First-principles data

The etch step (*Si)(*SiH)2SiH + HF(g) + H2O(g) → (*Si)(*SiH)2SiF + H2(g) + H2O(g) (HF replacing H, with H2O as the proton's relay) on Si(110), with one H on each top Si atom (1.25 nm² cell) was studied in transition-state theory on HSE06-D3(BJ)//r2SCAN+rVV10 (remark: r2SCAN+rVV10 missed its lab check on barriers), where its log₁₀ of the surface reaction rate constant k (s⁻¹) from the adsorbed state at 25 °C equals -11.6, its log₁₀ of the surface reaction rate constant k (s⁻¹) from the adsorbed state at 250 °C equals -2.5 and its log₁₀ of the surface reaction rate constant k (s⁻¹) from the adsorbed state at 600 °C equals 2.4. The reaction O-WCl4* + GeH4 → O-WHCl3* + GeH3Cl (ligand swap with a co-reactant; following O-H* + WCl5 → O-WCl4* + HCl; the grafted W is bonded to one O and one OH of the surface) on α-cristobalite SiO2(101) with 4.9 single silanols per nm² (1.63 nm² cell) was studied in transition-state theory on HSE06-D3(BJ)//r2SCAN+rVV10 with a ωB97M-V cluster correction (remark: not checked against measurements), where its log10 k (s⁻¹) for barrier crossing from the adsorbed state, 300 °C equals 4.5 and its log10 k (s⁻¹) for barrier crossing from the adsorbed state, 400 °C equals 5.7. The reaction H* + H* → H2(g) (recombinative desorption) at neighbouring atoms of two dimers in one row (Si-H and Si-H) on H-covered Si0.5Ge0.5(001)-2×1 (2.46 nm² cell) was studied in transition-state theory on HSE06-D3(BJ)//r2SCAN+rVV10 (remark: r2SCAN+rVV10 missed its lab check on barriers; one random arrangement of the alloy), where its log10 of the rate constant in s⁻¹ at 400 °C equals -3.1, its log10 of the rate constant in s⁻¹ at 600 °C equals 0.9, its log10 of the rate constant in s⁻¹ at 800 °C equals 3.4 and its log10 of the rate constant in s⁻¹ at 1000 °C equals 5.2. The reaction N-SiH(NMe2)2* + NH3 → N-SiH(NH2)(NMe2)* + HNMe2 (co-reactant's ligand exchange; following N-H* + SiH(NMe2)3 → N-SiH(NMe2)2* + HNMe2; the grafted Si is bonded to one NH of the surface) on β-Si₃N₄(0001) surface with 6.0 NH₂/nm² and 6.0 NH/nm² (1.50 nm² surface cell) was studied in transition-state theory on ωB97M-V//r2SCAN+rVV10 (remark: r2SCAN+rVV10 missed its lab check on barriers), where its log10 k (s⁻¹) for barrier crossing from the adsorbed state, 300 °C equals -4.1 and its log10 k (s⁻¹) for barrier crossing from the adsorbed state, 400 °C equals -1.8.